Computed values

[r2SCAN+rVV10] pristine copper (111) substrate, surface Cu atom (bonded to 9 Cu, and to O of the adsorbate; 0.1 Å above the adsorbate-free surface's top heavy atom) beside intact adsorbed EtOH, surface coverage 1.14 nm⁻²: shortest bond length Cu-Cu = 2.54 Å, longest bond length Cu-Cu = 2.56 Å, bond length Cu-O (to the adsorbate) = 2.15 Å